Calculated properties

[PBEsol] LiZnPO4 in I-4, #82, uniaxial strain ε = -0.5% along [100]: total (electronic + ionic) dielectric constant = 6
[PBEsol] AsPO4 in Cmcm, #63 (remark: doubtful: two programs disagree under PBEsol): total (electronic + ionic) dielectric constant = 47
[r2SCAN+D3(BJ)-ATM] CsIO3 in R3m, #160: total (electronic + ionic) dielectric constant = 6
[r2SCAN] KLiPdCl6 in P312, -2.4% biaxial strain in the (11-20) plane: total (electronic + ionic) dielectric constant = 6
[r2SCAN+D3(BJ)-ATM] FrRbK2OBr2 in I4mm, #107: total (electronic + ionic) dielectric constant = 7
[r2SCAN] LiAcSbH in P3m1: total (electronic + ionic) dielectric constant = 19
[PBEsol] MgTiO3 in C2/m, #12: total (electronic + ionic) dielectric constant = 10 [experiment: MgTiO3 (R-3): static permittivity 17 (ceramic, at 5 GHz)]
[PBEsol] Ba3Lu4O9 in R3, #146, (10-10) biaxial strain, ε = +2.4%: total (electronic + ionic) dielectric constant = 28